Calculated properties

PBE+D3(BJ) predicts that Cd on the In site (site 1 of 3) in InGaSb2 (P1) (substitution level 1/6) (remark: doubtful: it includes the strain energy of another functional's geometry) has an energy of substitution of 0.48 eV.
PBEsol gives PdSeS (Pca2_1) a cell volume per atom of 19.7 A^3/atom.
PBEsol gives delafossite PtCoO2 a heat of formation of -0.93 eV atom⁻¹.
PBEsol predicts that MoSi (P2_13) has a mean density of states in a window of roughly ±0.4 eV centred on EF of 0.643 states/eV per atom.
PBE+D3(BJ) predicts that Te on the Br site (site 4 of 12) in NaLiNb2Br12 (Pc) (substitution level 1/24) has an energy of substitution of 2.23 eV.
PBEsol predicts that CdZnO2 (P3m1) has a cell volume per atom of 13.9 A^3/atom.
r2SCAN predicts that Al on the Si site (site 1 of 5) in SnSi5Ge5C (Pm) (substitution level 1/10) has a mean density of states in a window of roughly ±0.4 eV centred on EF of 0.104 states/eV per atom.
r2SCAN predicts that the (010) surface of Na6ZnSn2 (C2/m) (5.4 Å film) (remark: doubtful: it includes the strain energy of another functional's geometry) has a surface formation energy of 0.34 J m⁻².
PBEsol gives Sc substituting for V (site 2 of 2) in TiV3O8 (P2/m) (8.33% Sc) a mean density of states in a window of roughly ±0.4 eV centred on EF of 0.407 states/eV per atom, a degree of spin polarisation around EF of 78.94 %, a total spin magnetic moment of the cell of 9.999 μB and a largest local magnetic moment (spin contribution) of 0.854 μB.
r2SCAN predicts that a neutral H interstitial in Ge3SiO8 (C2/m) (36-atom cell) has a maximum atomic displacement in the host lattice of 0.179 Å.
PBE predicts that bcc V(311) surface (t_film = 4.1 Å) has a mean density of states in a window of roughly ±0.2 eV centred on EF of 1.479 states/eV per atom.
RPBE gives Si2CGe (P6_3mc) a mean density of states in a window of roughly ±0.4 eV centred on EF of 0.213 states/eV per atom.
PBEsol predicts that TaNb2VO8 (P-1) has a net magnetic moment μ of 0.27 μ_B/atom.
PBEsol predicts that a neutral Ti-site vacancy in TiO2-II (24-atom supercell, O-rich conditions) has a defect formation energy of 6.04 eV.
revPBE+D3(BJ) predicts that L12 NaPb3(111) surface (t_film = 16.8 Å) has an E_vac − EF of 3.46 eV.
PBE predicts that neutral interstitial N in ZrN (I4/mmm) (32-atom supercell at -0.75% equibiaxial strain parallel to (001), Zr-rich growth conditions) has a defect formation energy of 6.76 eV.